Calculated properties

HISS+SOC gives Ca5Zn2Al (Fmmm) an electronic DOS in a window of about ±0.4 eV centered on the Fermi energy of 0.545 states/eV per atom. LDA gives CoAl3 (P-1) an electronic DOS in a window of about ±0.4 eV centered on the Fermi energy of 0.281 states/eV per atom. GGA-PBEsol gives cubic Al7Rh8Sb (Fd-3m, No. 227) (far pair) an electronic DOS in a window of about ±0.4 eV centered on the Fermi energy of 0.541 states/eV per atom and a defect–defect interaction energy (negative if attractive) of -0.129 eV. LDA predicts that orthorhombic Sn6Ir2CuRh3Ba3 (F222, No. 22) has an electronic DOS in a window of about ±0.4 eV centered on the Fermi energy of 0.547 states/eV per atom. mBEEF predicts that tetragonal NiTi2B2 (P4/mbm, No. 127) has an electronic DOS in a window of about ±0.4 eV centered on the Fermi energy of 0.543 states/eV per atom. r²SCAN+rVV10+SOC predicts that tetragonal Al3Ni9C (P4/mmm, No. 123) has an electronic DOS in a window of about ±0.4 eV centered on the Fermi energy of 0.577 states/eV per atom. OFR2 predicts that a neutral N monovacancy (V_N) (site 2 of 2) in trigonal In4N2PAs (P3m1, No. 156) (32-atom cell) has an electronic DOS in a window of about ±0.4 eV centered on the Fermi energy of 0.159 states/eV per atom. r²SCAN+SOC predicts that an Au-for-Cu substitution (Au_Cu) in cubic CuCa4 (Pm-3m, No. 221) (1 in 8) (remark: doubtful) has an electronic DOS in a window of about ±0.4 eV centered on the Fermi energy of 0.971 states/eV per atom. SOGGA gives a W-for-Sb substitution (W_Sb) in orthorhombic Cu3SbS4 (Pmn2_1, No. 31) (1 in 4) an electronic DOS in a window of about ±0.4 eV centered on the Fermi energy of 0.289 states/eV per atom. HISS predicts that a neutral Zn monovacancy (V_Zn) (next to 10 Zn) in triclinic Zn11NiY (P-1, No. 2) (26-atom cell) has an electronic DOS in a window of about ±0.4 eV centered on the Fermi energy of 0.326 states/eV per atom. LDA gives hexagonal CrV5 (P6_3/mmc, No. 194) an electronic DOS in a window of about ±0.4 eV centered on the Fermi energy of 0.756 states/eV per atom. rVV10 gives an I-for-Te substitution (I_Te) (next to 3 Pd) in trigonal PdHfTe4 (P-3m1, No. 164) (1 in 16) an electronic DOS in a window of about ±0.4 eV centered on the Fermi energy of 0.526 states/eV per atom. r²SCAN predicts that trigonal In5NiLa3 (P31m, No. 157) has an electronic DOS in a window of about ±0.4 eV centered on the Fermi energy of 0.501 states/eV per atom. vdW-DF-cx gives a Ti-for-Zr substitution (Ti_Zr) in trigonal Zr2C (P-3m1, No. 164) (5.56% Ti) an electronic DOS in a window of about ±0.4 eV centered on the Fermi energy of 0.847 states/eV per atom. HSE predicts that a Ge-for-Sn substitution (Ge_Sn) in monoclinic Bi2SnPd6 (Cm, No. 8) (1 in 4) has an electronic DOS in a window of about ±0.4 eV centered on the Fermi energy of 0.267 states/eV per atom. GGA-PBEsol predicts that Hg substituting for In (site 1 of 3) in Sr2In3 (C2/m) (1 in 18) has an electronic DOS in a window of about ±0.4 eV centered on the Fermi energy of 0.755 states/eV per atom.